LDA run on Fe₃Ni₂ (Pmna), (001) slab, 11.3 Å thick film finished: average DOS within approximately ±0.2 eV of the Fermi level = 1.030 states/eV per atom, spin polarization around the Fermi energy = -60.71 %, largest atomic spin magnetic moment = 2.701 Bohr magnetons
HSE06 run on MgNiN (P4/mmm) finished: average DOS within approximately ±0.2 eV of the Fermi level = 0.167 states/eV per atom, spin polarization around the Fermi energy = -88.77 %, largest atomic spin magnetic moment = 0.856 Bohr magnetons
PBEsol run on VMo₂ (Cmcm), (010) slab, 19.5 Å thick film (remark: doubtful: the k-mesh, or the interpolation on it, may be too coarse) finished: average DOS within approximately ±0.2 eV of the Fermi level = 0.670 states/eV per atom
rVV10 run on MgZrPd₂ (Fm3̄m), (110) slab, 6.9 Å thick film (remark: doubtful) finished: average DOS within approximately ±0.2 eV of the Fermi level = 0.771 states/eV per atom
PBEsol run on Nb₂Ru₆B (Fm3̄m), (111) slab, 13.6 Å thick film finished: average DOS within approximately ±0.2 eV of the Fermi level = 0.967 states/eV per atom
r2SCAN run on TiPo (P6₃/mmc), (101̄0) slab, 12.9 Å thick film finished: average DOS within approximately ±0.2 eV of the Fermi level = 0.881 states/eV per atom
r2SCAN+SOC run on Ti₅Ge (Cmmm), (010) slab, 19.1 Å thick film finished: average DOS within approximately ±0.2 eV of the Fermi level = 1.326 states/eV per atom
PBEsol run on Zr2TiAl (Fm-3m), (110) surface, 4.8 Å film finished: average DOS within approximately ±0.2 eV of the Fermi level = 1.764 states/eV per atom, largest atomic spin magnetic moment = 0.000 Bohr magnetons
PBEsol run on HfCrP, (001) surface slab, thickness ≈ 8 Å finished: average DOS within approximately ±0.2 eV of the Fermi level = 0.755 states/eV per atom, largest atomic spin magnetic moment = 0.000 Bohr magnetons
PBEsol run on LaNiCuSi2 (I-4m2), (100) surface, 6.1 Å film finished: average DOS within approximately ±0.2 eV of the Fermi level = 0.652 states/eV per atom
PBEsol run on ZrIn₂Al (I4/mmm), (100) slab, 6.2 Å thick film finished: average DOS within approximately ±0.2 eV of the Fermi level = 0.701 states/eV per atom
HSE06 run on Sr₄Ca₃ (I4/mmm), (110) slab, 9.7 Å thick film finished: average DOS within approximately ±0.2 eV of the Fermi level = 1.246 states/eV per atom
r2SCAN+SOC run on Pd₆SiSb₂ (P6̄2m) finished: average DOS within approximately ±0.2 eV of the Fermi level = 0.397 states/eV per atom
PBEsol run on Zr₃RhPd₂Al₃ (P6̄2m) finished: average DOS within approximately ±0.2 eV of the Fermi level = 0.654 states/eV per atom, Hill shear modulus = 34.22 GPa, Young's modulus (Voigt–Reuss–Hill average) = 95.37 GPa, elastic modulus C11 = 213.2 GPa, elastic modulus C12 = 103.0 GPa, elastic modulus C13 = 146.5 GPa
r2SCAN run on Y₆RuSb₂ (P6̄2m), (101̄0) slab, 14.1 Å thick film finished: average DOS within approximately ±0.2 eV of the Fermi level = 0.893 states/eV per atom
HSE12s run on Hf₃ZrN₃ (R3m), (112̄0) slab, 6.4 Å thick film finished: average DOS within approximately ±0.2 eV of the Fermi level = 0.482 states/eV per atom